DFT results

r2SCAN+rVV10//rev-vdW-DF2 run on conversion of adsorbed CH₂CH and adsorbed oxygen into adsorbed C₂H₂ and adsorbed OH on Rh(211) (remark: the same calculation in rev-vdW-DF2 missed its lab check; the slab's lower magnetic state isn't used) finished: barrier height from the separately adsorbed reactants = 1.14 eV
optB88-vdW//rev-vdW-DF2 run on conversion of adsorbed CH₂C(O)CC(C)O and adsorbed oxygen into adsorbed CHC(O)CC(C)O and adsorbed OH on Mo(321) (remark: the same calculation in rev-vdW-DF2 missed its lab check) finished: barrier height from the separately adsorbed reactants = 1.20 eV
rev-vdW-DF2 run on conversion of adsorbed C₂H₂ and adsorbed oxygen into adsorbed CHC and adsorbed OH on Ru(0001) (remark: this method missed its lab check) finished: barrier height from the separately adsorbed reactants = 1.82 eV
RPBE//rev-vdW-DF2 run on the reaction Ir(Cp)* + O* → Ir* + cyclo[CH(O)CHCHCHCH]* on Ir(111) (remark: the saddle is only one stage's, and another may be higher; a much lower path may exist; DFT didn't follow the whole path) finished: barrier height from the separately adsorbed reactants = 3.23 eV